Relaxed structures from a DFT study of F on C's site at the Si core of the Frank partial of vacancy type in SiC (P63mc)

They can include metastable forms and reference structures, such as a clean host or a free molecule. Learned potentials proposed many of the starting structures, and made any amorphous part.

The defect in the perfect supercell (C383FSi384, charge -1), relaxed in r2SCAN:
768
Lattice="15.992 -20.1532 0 15.992 20.1532 0 0 0 12.3107" pbc="T T T"
C 10.662 -13.225 0.002
Si 14.215 -12.59 0
C 8.884 -10.701 0
C 14.215 -10.696 0
Si 10.659 -10.075 -0.001
Si 15.992 -10.073 -0.001
C 15.992 -8.185 -0.001
C 21.323 -8.186 0.001
Si 17.769 -7.555 -0.001
Si 23.102 -7.556 0.002
C 17.768 -5.661 0.001
C 23.1 -5.662 0.005
Si 5.319 -5.045 -0.001
Si 15.991 -5.038 -0.001
Si 21.325 -5.038 0.004
Si 26.66 -5.039 0.007
C 15.991 -3.15 -0.001
C 21.323 -3.15 0.005
C 26.658 -3.149 0.013
Si 19.547 -2.52 0.002
Si 24.885 -2.52 0.009
C 19.547 -0.626 0.002
C 24.886 -0.624 0.01
Si 21.325 -0.002 0.005
Si 26.669 -0.001 0.015
C 15.992 1.885 -0.001
C 21.324 1.886 0.004
C 26.659 1.89 0.011
Si 17.769 2.516 0.001
Si 23.102 2.518 0.007
Si 28.437 2.523 0.009
C 17.769 4.409 0.001
C 23.101 4.412 0.004
C 28.433 4.419 0.004
Si 15.992 5.033 -0.001
Si 21.324 5.035 0.003
Si 26.655 5.039 0.005
C 15.992 6.919 -0.001
C 21.324 6.922 0.001
Si 14.215 7.552 -0.001
Si 19.546 7.552 0
Si 24.876 7.558 0.002
C 14.214 9.442 0.001
C 8.884 9.452 -0.001
Si 10.663 10.075 0.001
Si 15.993 10.069 0
C 15.992 11.949 0
C 10.661 11.963 0.003
Si 12.442 12.593 0.006
C 12.437 14.489 0.007
Si 14.249 17.657 0.015
C 30.33 -0.595 0.061
Si 16.032 15.112 0.057
Si 2.61 0.075 1.323
Si 15.108 -17.634 1.531
C 15.109 -15.737 1.538
Si 13.33 -15.114 1.542
Si 18.662 -15.105 1.529
C 13.328 -13.224 1.54
C 18.659 -13.217 1.536
Si 11.55 -12.594 1.54
Si 16.882 -12.589 1.537
C 11.55 -10.699 1.538
C 16.881 -10.695 1.538
C 22.212 -10.697 1.537
Si 7.993 -10.076 1.538
Si 13.325 -10.074 1.538
Si 18.658 -10.073 1.537
C 7.994 -8.189 1.536
C 13.326 -8.186 1.537
C 18.657 -8.185 1.538
C 23.989 -8.187 1.541
Si 9.768 -7.556 1.536
Si 15.102 -7.555 1.538
Si 20.435 -7.555 1.54
Si 25.768 -7.557 1.542
C 9.77 -5.661 1.534
C 15.102 -5.661 1.538
C 20.434 -5.661 1.542
C 25.766 -5.662 1.546
Si 7.988 -5.038 1.532
Si 13.324 -5.038 1.536
Si 18.658 -5.038 1.54
Si 23.992 -5.039 1.544
C 2.73 -3.14 1.514
C 7.991 -3.148 1.528
C 13.325 -3.15 1.535
C 18.658 -3.15 1.54
C 23.99 -3.15 1.546
Si 6.205 -2.519 1.523
Si 11.546 -2.52 1.532
Si 16.881 -2.519 1.538
Si 22.215 -2.52 1.543
Si 27.556 -2.519 1.55
C 6.209 -0.621 1.516
C 11.548 -0.625 1.531
C 16.881 -0.626 1.538
C 22.214 -0.625 1.543
C 27.561 -0.621 1.55
Si 7.987 -0.001 1.526
Si 13.325 -0.002 1.534
Si 18.658 -0.002 1.54
Si 23.993 -0.002 1.546
C 2.677 1.949 1.509
C 7.994 1.89 1.527
C 13.326 1.885 1.535
C 18.658 1.885 1.54
C 23.991 1.887 1.546
Si 4.45 2.538 1.521
Si 9.77 2.518 1.531
Si 15.103 2.516 1.537
Si 20.436 2.517 1.542
Si 25.769 2.519 1.547
C 4.451 4.433 1.528
C 9.773 4.413 1.534
C 15.103 4.409 1.538
C 20.435 4.41 1.541
C 25.767 4.414 1.544
Si 7.997 5.039 1.532
Si 13.326 5.034 1.537
Si 18.658 5.034 1.54
Si 23.989 5.037 1.543
C 7.996 6.928 1.535
C 13.326 6.92 1.538
C 18.658 6.919 1.539
C 23.989 6.925 1.54
Si 6.221 7.562 1.535
Si 11.549 7.553 1.537
Si 16.881 7.552 1.539
Si 22.211 7.556 1.54
C 11.546 9.443 1.539
C 16.881 9.441 1.539
C 22.211 9.449 1.538
Si 7.998 10.078 1.538
Si 13.323 10.065 1.54
Si 18.658 10.07 1.538
C 13.319 11.943 1.542
C 18.659 11.949 1.537
Si 15.095 12.578 1.54
Si 20.431 12.6 1.535
C 15.068 14.445 1.541
C 20.424 14.48 1.53
Si 13.331 15.106 1.546
Si 18.586 15.114 1.529
C 29.332 -3.144 1.552
Si 29.348 0.008 1.561
C 29.325 1.897 1.55
Si 16.874 16.94 1.552
F 16.482 19.301 2.136
Si 3.53 -2.496 3.044
C 3.451 -0.595 2.985
Si 5.274 0.004 3.029
Si 16.016 15.092 3.038
C 15.988 -18.287 3.081
Si 17.775 -17.635 3.061
C 17.766 -15.737 3.067
Si 15.994 -15.11 3.073
C 10.662 -13.225 3.08
C 15.992 -13.221 3.076
C 21.324 -13.22 3.074
Si 14.215 -12.592 3.078
Si 19.548 -12.59 3.074
C 8.884 -10.701 3.077
C 14.215 -10.698 3.077
C 19.547 -10.696 3.076
Si 10.659 -10.075 3.077
Si 15.992 -10.073 3.076
Si 21.324 -10.074 3.076
C 10.66 -8.187 3.075
C 15.992 -8.185 3.076
C 21.323 -8.186 3.078
Si 7.1 -7.554 3.073
Si 12.435 -7.555 3.075
Si 17.769 -7.555 3.077
Si 23.102 -7.556 3.08
C 7.1 -5.659 3.071
C 12.436 -5.661 3.075
C 17.769 -5.661 3.078
C 23.1 -5.662 3.083
Si 5.31 -5.036 3.059
Si 10.656 -5.038 3.072
Si 15.991 -5.038 3.077
Si 21.325 -5.038 3.081
Si 26.659 -5.04 3.087
C 5.317 -3.14 3.065
C 10.658 -3.149 3.071
C 15.992 -3.15 3.076
C 21.324 -3.15 3.082
C 26.655 -3.149 3.087
Si 8.877 -2.52 3.066
Si 14.214 -2.519 3.074
Si 19.548 -2.52 3.079
Si 24.881 -2.52 3.085
C 8.879 -0.624 3.063
C 14.215 -0.626 3.073
C 19.547 -0.626 3.079
C 24.88 -0.625 3.084
Si 10.656 -0.002 3.068
Si 15.992 -0.002 3.076
Si 21.325 -0.002 3.082
Si 26.658 -0.003 3.089
C 5.321 1.895 3.059
C 10.659 1.887 3.07
C 15.992 1.885 3.076
C 21.325 1.886 3.082
C 26.656 1.888 3.087
Si 7.101 2.518 3.065
Si 12.436 2.517 3.073
Si 17.77 2.516 3.079
Si 23.102 2.517 3.084
Si 28.431 2.522 3.088
C 7.107 4.415 3.07
C 12.437 4.41 3.075
C 17.769 4.409 3.079
C 23.101 4.412 3.082
C 28.431 4.418 3.082
Si 5.333 5.045 3.069
Si 10.661 5.035 3.074
Si 15.992 5.033 3.077
Si 21.324 5.035 3.08
Si 26.654 5.039 3.082
C 10.66 6.922 3.076
C 15.992 6.918 3.077
C 21.324 6.921 3.079
Si 8.885 7.558 3.075
Si 14.215 7.552 3.077
Si 19.546 7.552 3.078
Si 24.876 7.558 3.079
C 14.214 9.442 3.079
C 19.547 9.442 3.078
C 8.884 9.452 3.077
Si 10.662 10.074 3.078
Si 15.992 10.069 3.079
Si 21.321 10.075 3.077
C 15.991 11.949 3.081
C 10.66 11.962 3.081
C 21.321 11.959 3.075
Si 12.441 12.591 3.08
Si 17.774 12.577 3.084
C 17.787 14.444 3.105
C 12.436 14.487 3.086
Si 14.204 17.626 3.115
C 30.124 -0.618 3.157
C 15.944 16.976 3.156
Si 31.827 0.027 3.334
Si 15.092 -17.624 4.634
C 15.103 -15.734 4.614
Si 13.324 -15.112 4.62
Si 18.656 -15.113 4.608
C 13.327 -13.223 4.618
C 18.657 -13.223 4.611
Si 11.549 -12.593 4.618
Si 16.881 -12.591 4.614
C 11.55 -10.699 4.616
C 16.881 -10.697 4.615
C 22.212 -10.698 4.615
Si 7.994 -10.076 4.615
Si 13.326 -10.074 4.615
Si 18.658 -10.073 4.615
C 7.994 -8.188 4.612
C 13.326 -8.186 4.614
C 18.657 -8.185 4.616
C 23.988 -8.187 4.619
Si 9.769 -7.555 4.613
Si 15.102 -7.555 4.615
Si 20.435 -7.555 4.617
Si 25.768 -7.557 4.62
C 9.769 -5.66 4.611
C 15.103 -5.661 4.615
C 20.435 -5.661 4.619
C 25.765 -5.663 4.625
Si 7.987 -5.037 4.607
Si 13.324 -5.038 4.613
Si 18.658 -5.038 4.617
Si 23.991 -5.039 4.623
C 29.303 -3.159 4.642
C 2.653 -3.145 4.598
C 7.99 -3.147 4.605
C 13.325 -3.15 4.612
C 18.658 -3.15 4.618
C 23.989 -3.149 4.624
Si 6.205 -2.519 4.596
Si 11.546 -2.519 4.609
Si 16.881 -2.519 4.615
Si 22.214 -2.52 4.621
Si 27.535 -2.528 4.636
C 6.188 -0.62 4.577
C 11.548 -0.625 4.606
C 16.882 -0.626 4.615
C 22.213 -0.625 4.621
C 27.507 -0.628 4.649
Si 2.639 0.008 4.581
Si 7.976 -0.002 4.593
Si 13.325 -0.002 4.611
Si 18.659 -0.003 4.618
Si 23.991 -0.003 4.625
C 2.658 1.898 4.604
C 7.99 1.888 4.604
C 13.326 1.885 4.612
C 18.659 1.885 4.618
C 23.99 1.887 4.624
C 29.308 1.895 4.637
Si 4.437 2.523 4.601
Si 9.768 2.517 4.608
Si 15.103 2.516 4.615
Si 20.436 2.516 4.62
Si 25.767 2.518 4.626
C 4.441 4.419 4.606
C 9.771 4.412 4.612
C 15.103 4.409 4.616
C 20.436 4.41 4.619
C 25.766 4.414 4.622
Si 7.995 5.038 4.61
Si 13.326 5.034 4.614
Si 18.658 5.033 4.618
Si 23.989 5.037 4.621
C 7.996 6.927 4.613
C 13.326 6.921 4.616
C 18.658 6.919 4.617
C 23.989 6.925 4.618
Si 6.221 7.561 4.613
Si 11.55 7.555 4.614
Si 16.881 7.551 4.617
Si 22.211 7.555 4.617
C 11.548 9.447 4.617
C 16.881 9.441 4.618
C 22.212 9.448 4.616
Si 7.998 10.078 4.616
Si 13.327 10.072 4.617
Si 18.659 10.064 4.62
C 18.661 11.942 4.622
C 13.324 11.955 4.62
Si 15.103 12.59 4.621
Si 20.43 12.593 4.612
C 15.102 14.467 4.62
C 20.434 14.489 4.612
Si 13.336 15.102 4.625
Si 18.653 15.106 4.609
Si 16.859 17.624 4.635
C 0.867 -0.619 4.7
Si 29.261 0.003 4.676
Si 17.766 -17.629 6.147
C 17.767 -15.733 6.148
C 7.107 -5.662 6.149
Si 5.327 -5.039 6.145
Si 10.658 -5.038 6.149
C 5.326 -3.149 6.141
C 10.659 -3.149 6.147
Si 3.546 -2.52 6.134
Si 8.879 -2.519 6.142
C 3.546 -0.62 6.115
C 8.877 -0.624 6.133
C 14.215 -0.626 6.15
Si 5.321 -0.001 6.128
Si 10.655 -0.002 6.142
C 5.327 1.891 6.139
C 10.659 1.887 6.146
Si 7.104 2.519 6.143
C 7.107 4.415 6.148
Si 5.33 5.04 6.146
C 15.985 -18.257 6.166
Si 15.992 -15.11 6.155
C 10.661 -13.225 6.157
C 15.992 -13.221 6.153
C 21.323 -13.223 6.15
Si 14.215 -12.591 6.156
Si 19.547 -12.592 6.15
C 8.884 -10.701 6.154
C 14.215 -10.697 6.155
C 19.546 -10.697 6.153
Si 10.66 -10.075 6.154
Si 15.992 -10.073 6.154
Si 21.324 -10.074 6.154
C 10.66 -8.187 6.152
C 15.992 -8.185 6.154
C 21.323 -8.186 6.156
Si 7.105 -7.557 6.151
Si 12.436 -7.555 6.153
Si 17.769 -7.554 6.155
Si 23.102 -7.556 6.158
C 12.437 -5.661 6.152
C 17.769 -5.66 6.156
C 23.1 -5.661 6.161
Si 15.991 -5.038 6.154
Si 21.325 -5.038 6.159
Si 26.657 -5.042 6.166
C 26.647 -3.153 6.174
C 15.992 -3.15 6.154
C 21.324 -3.149 6.16
Si 14.214 -2.52 6.151
Si 19.547 -2.519 6.157
Si 24.875 -2.521 6.168
C 19.548 -0.626 6.158
C 24.866 -0.625 6.172
C 30.192 -0.623 6.19
Si 15.992 -0.003 6.153
Si 21.326 -0.003 6.161
Si 26.638 -0.002 6.183
Si 31.971 0.002 6.214
C 15.992 1.885 6.154
C 21.325 1.886 6.16
C 26.65 1.889 6.17
Si 12.436 2.517 6.15
Si 17.77 2.516 6.156
Si 23.102 2.517 6.163
Si 28.424 2.526 6.174
C 12.438 4.411 6.152
C 17.769 4.408 6.156
C 23.102 4.411 6.16
C 28.429 4.42 6.162
Si 10.661 5.036 6.151
Si 15.992 5.034 6.155
Si 21.324 5.034 6.158
Si 26.652 5.04 6.161
C 10.661 6.924 6.153
C 15.992 6.919 6.155
C 21.325 6.921 6.156
Si 8.886 7.558 6.152
Si 14.216 7.554 6.155
Si 19.547 7.551 6.157
Si 24.876 7.559 6.156
C 14.215 9.446 6.157
C 19.549 9.44 6.157
C 8.885 9.452 6.154
Si 10.663 10.076 6.156
Si 15.994 10.071 6.157
Si 21.322 10.074 6.154
C 10.661 11.963 6.159
C 15.993 11.953 6.159
C 21.323 11.961 6.152
Si 12.441 12.593 6.16
Si 17.769 12.59 6.152
C 12.436 14.485 6.166
C 17.768 14.485 6.153
Si 15.986 15.101 6.152
C 15.984 16.993 6.172
Si 14.211 17.626 6.173
Si 15.1 -17.624 7.703
C 15.102 -15.729 7.693
Si 13.325 -15.109 7.699
Si 18.658 -15.109 7.686
C 13.326 -13.221 7.696
C 18.659 -13.22 7.689
Si 11.549 -12.592 7.696
Si 16.882 -12.589 7.691
C 11.549 -10.698 7.693
C 16.881 -10.695 7.692
C 22.212 -10.698 7.692
Si 7.995 -10.077 7.693
Si 13.325 -10.074 7.693
Si 18.658 -10.072 7.691
C 7.996 -8.189 7.69
C 13.326 -8.186 7.692
C 18.657 -8.185 7.693
C 23.989 -8.187 7.697
Si 9.771 -7.556 7.691
Si 15.102 -7.555 7.692
Si 20.435 -7.555 7.695
Si 25.768 -7.557 7.699
C 9.773 -5.662 7.689
C 15.103 -5.661 7.692
C 20.434 -5.661 7.697
C 25.765 -5.663 7.705
Si 7.994 -5.039 7.686
Si 13.325 -5.038 7.691
Si 18.658 -5.038 7.695
Si 23.991 -5.039 7.702
C 2.666 -3.15 7.68
C 29.317 -3.152 7.714
C 7.996 -3.15 7.682
C 13.326 -3.15 7.689
C 18.658 -3.15 7.696
C 23.987 -3.15 7.706
Si 6.216 -2.52 7.677
Si 11.548 -2.52 7.686
Si 16.881 -2.519 7.693
Si 22.213 -2.52 7.702
Si 27.544 -2.523 7.711
C 0.893 -0.627 7.706
C 6.224 -0.623 7.664
C 11.549 -0.625 7.682
C 16.881 -0.626 7.693
C 22.212 -0.625 7.704
C 27.539 -0.624 7.716
Si 2.668 -0.002 7.664
Si 7.996 -0.001 7.675
Si 13.325 -0.002 7.687
Si 18.658 -0.003 7.696
Si 23.989 -0.002 7.71
Si 29.315 -0.001 7.727
C 2.665 1.892 7.679
C 7.997 1.889 7.681
C 13.326 1.886 7.689
C 18.658 1.885 7.696
C 23.989 1.887 7.705
C 29.317 1.892 7.709
Si 4.442 2.521 7.68
Si 9.772 2.519 7.685
Si 15.103 2.516 7.692
Si 20.436 2.516 7.698
Si 25.766 2.519 7.708
C 4.442 4.418 7.685
C 9.773 4.413 7.689
C 15.103 4.409 7.693
C 20.436 4.41 7.697
C 25.765 4.414 7.701
Si 7.997 5.039 7.687
Si 13.327 5.035 7.691
Si 18.658 5.033 7.695
Si 23.989 5.037 7.699
C 7.997 6.928 7.689
C 13.327 6.922 7.693
C 18.658 6.918 7.694
C 23.989 6.925 7.696
Si 6.221 7.561 7.689
Si 11.551 7.556 7.692
Si 16.881 7.552 7.694
Si 22.211 7.555 7.695
C 11.55 9.45 7.694
C 16.882 9.443 7.695
C 22.213 9.448 7.693
Si 7.998 10.078 7.693
Si 13.329 10.074 7.696
Si 18.659 10.071 7.693
C 13.327 11.96 7.699
C 18.659 11.957 7.692
Si 15.106 12.592 7.698
Si 20.433 12.594 7.69
C 15.104 14.483 7.7
C 20.434 14.489 7.686
Si 13.33 15.109 7.706
Si 18.652 15.111 7.687
Si 16.878 17.622 7.699
C 15.995 -18.255 9.232
Si 17.772 -17.625 9.22
C 17.77 -15.728 9.223
Si 15.993 -15.104 9.229
C 10.662 -13.225 9.235
C 15.994 -13.216 9.23
C 21.324 -13.221 9.226
Si 14.215 -12.589 9.233
Si 19.549 -12.587 9.226
C 8.885 -10.701 9.232
C 14.215 -10.696 9.232
C 19.547 -10.694 9.229
Si 10.66 -10.075 9.232
Si 15.992 -10.073 9.231
Si 21.325 -10.073 9.231
C 10.661 -8.187 9.23
C 15.992 -8.185 9.231
C 21.323 -8.185 9.233
Si 7.106 -7.558 9.229
Si 12.436 -7.555 9.231
Si 17.769 -7.554 9.232
Si 23.102 -7.556 9.236
C 7.11 -5.664 9.225
C 12.438 -5.662 9.23
C 17.768 -5.66 9.233
C 23.099 -5.662 9.239
Si 5.331 -5.041 9.226
Si 10.659 -5.039 9.228
Si 15.991 -5.038 9.232
Si 21.324 -5.038 9.237
Si 26.66 -5.039 9.245
C 5.335 -3.151 9.217
C 10.662 -3.15 9.225
C 15.991 -3.15 9.232
C 21.323 -3.15 9.239
C 26.655 -3.148 9.25
Si 3.557 -2.523 9.215
Si 8.884 -2.52 9.221
Si 14.213 -2.52 9.229
Si 19.547 -2.52 9.236
Si 24.882 -2.52 9.245
C 3.577 -0.623 9.182
C 8.89 -0.624 9.214
C 14.214 -0.625 9.228
C 19.546 -0.626 9.236
C 24.886 -0.624 9.25
Si 0.009 0.003 9.229
Si 5.345 -0.001 9.204
Si 10.662 -0.002 9.221
Si 15.991 -0.003 9.231
Si 21.324 -0.002 9.24
C 5.336 1.892 9.216
C 10.662 1.887 9.224
C 15.992 1.885 9.232
C 21.324 1.886 9.238
C 26.657 1.889 9.248
Si 7.11 2.521 9.22
Si 12.438 2.518 9.228
Si 17.769 2.516 9.234
Si 23.101 2.518 9.241
Si 28.434 2.52 9.249
C 7.109 4.417 9.225
C 12.438 4.411 9.23
C 17.769 4.409 9.234
C 23.101 4.412 9.238
C 28.431 4.418 9.239
Si 5.333 5.043 9.223
Si 10.662 5.037 9.228
Si 15.992 5.034 9.232
Si 21.324 5.035 9.236
Si 26.654 5.039 9.239
C 10.662 6.925 9.23
C 15.992 6.919 9.232
C 21.324 6.921 9.234
Si 8.886 7.559 9.229
Si 14.216 7.554 9.232
Si 19.547 7.551 9.232
Si 24.876 7.558 9.234
C 14.216 9.446 9.234
C 19.549 9.441 9.229
C 8.885 9.453 9.232
Si 10.664 10.077 9.234
Si 15.994 10.072 9.234
Si 21.322 10.073 9.231
C 10.663 11.964 9.237
C 15.994 11.955 9.235
C 21.324 11.96 9.228
Si 12.444 12.597 9.241
Si 17.77 12.589 9.232
C 12.441 14.492 9.247
C 17.771 14.483 9.224
Si 15.991 15.105 9.247
C 15.996 16.996 9.233
C 30.219 -0.622 9.256
Si 26.67 -0.002 9.26
Si 14.225 17.63 9.253
C 0.936 -0.624 10.706
C 6.239 -0.623 10.74
Si 2.699 0.002 10.709
Si 15.108 -17.615 10.768
C 15.103 -15.721 10.764
Si 13.327 -15.107 10.774
Si 18.663 -15.099 10.758
C 13.326 -13.219 10.773
C 18.661 -13.213 10.764
Si 11.549 -12.592 10.773
Si 16.882 -12.588 10.769
C 11.549 -10.698 10.771
C 16.881 -10.694 10.77
C 22.212 -10.697 10.769
Si 7.994 -10.077 10.771
Si 13.325 -10.073 10.771
Si 18.658 -10.072 10.77
C 7.996 -8.19 10.769
C 13.326 -8.186 10.77
C 18.657 -8.184 10.771
C 23.989 -8.187 10.774
Si 9.77 -7.557 10.769
Si 15.102 -7.555 10.771
Si 20.435 -7.555 10.773
Si 25.768 -7.557 10.776
C 9.773 -5.663 10.767
C 15.103 -5.661 10.771
C 20.434 -5.661 10.775
C 25.765 -5.663 10.78
Si 7.993 -5.04 10.766
Si 13.325 -5.038 10.769
Si 18.658 -5.038 10.773
Si 23.991 -5.039 10.778
C 2.672 -3.155 10.757
C 8.001 -3.151 10.759
C 13.326 -3.15 10.768
C 18.657 -3.15 10.774
C 23.99 -3.15 10.782
C 29.327 -3.141 10.793
Si 6.223 -2.523 10.756
Si 11.547 -2.52 10.765
Si 16.88 -2.519 10.771
Si 22.215 -2.52 10.778
Si 27.557 -2.52 10.789
C 11.549 -0.625 10.763
C 16.88 -0.626 10.771
C 22.215 -0.625 10.778
C 27.578 -0.621 10.801
Si 8.004 -0.001 10.752
Si 13.325 -0.002 10.767
Si 18.657 -0.002 10.774
Si 23.994 -0.002 10.783
Si 29.377 0.004 10.818
C 2.674 1.902 10.752
C 8 1.89 10.759
C 13.326 1.886 10.768
C 18.658 1.885 10.774
C 23.991 1.888 10.78
C 29.331 1.895 10.786
Si 4.449 2.528 10.755
Si 9.774 2.519 10.763
Si 15.103 2.516 10.77
Si 20.435 2.517 10.776
Si 25.768 2.519 10.783
C 4.446 4.424 10.761
C 9.774 4.414 10.766
C 15.103 4.409 10.771
C 20.435 4.41 10.775
C 25.766 4.415 10.778
Si 7.998 5.04 10.764
Si 13.326 5.035 10.769
Si 18.658 5.034 10.773
Si 23.989 5.037 10.776
C 7.997 6.929 10.767
C 13.326 6.921 10.77
C 18.658 6.919 10.771
C 23.989 6.925 10.774
Si 6.221 7.563 10.766
Si 11.55 7.556 10.77
Si 16.881 7.552 10.771
Si 22.211 7.555 10.772
C 11.55 9.449 10.772
C 16.881 9.441 10.771
C 22.212 9.448 10.77
Si 7.998 10.078 10.771
Si 13.328 10.074 10.774
Si 18.66 10.064 10.768
C 18.662 11.942 10.763
C 13.327 11.958 10.777
Si 15.106 12.597 10.775
Si 20.433 12.591 10.768
C 15.111 14.478 10.784
C 20.44 14.484 10.76
Si 13.347 15.115 10.789
Si 18.66 15.101 10.762
Si 16.888 17.636 10.761
C 3.605 -0.621 12.22
C 16.01 -18.207 12.295
Si 17.781 -17.587 12.289
C 17.777 -15.704 12.293
Si 15.995 -15.105 12.304
C 15.992 -13.217 12.309
C 21.325 -13.218 12.304
Si 19.548 -12.588 12.306
C 19.547 -10.695 12.309
Si 21.324 -10.073 12.309
C 10.66 -8.187 12.309
Si 7.103 -7.557 12.307
Si 12.436 -7.555 12.309
C 7.106 -5.664 12.303
C 12.437 -5.661 12.308
Si 10.658 -5.039 12.306
C 5.338 -3.154 12.29
C 10.66 -3.15 12.304
Si 3.565 -2.513 12.288
Si 8.88 -2.52 12.301
Si 14.213 -2.52 12.307
C 8.883 -0.624 12.299
C 14.214 -0.625 12.306
Si 5.352 0.004 12.275
Si 10.658 -0.002 12.303
Si 15.991 -0.002 12.309
Si 0.212 0.074 12.269
C 5.337 1.898 12.292
C 10.661 1.887 12.303
Si 7.11 2.523 12.297
Si 12.437 2.517 12.306
C 7.111 4.419 12.302
C 12.438 4.411 12.308
Si 5.336 5.048 12.3
Si 10.661 5.036 12.306
C 10.661 6.923 12.307
Si 8.885 7.558 12.307
C 19.547 9.442 12.309
Si 21.321 10.074 12.309
C 21.323 11.958 12.306
Si 17.774 12.578 12.3
C 17.791 14.445 12.27
C 15.974 17.011 12.25
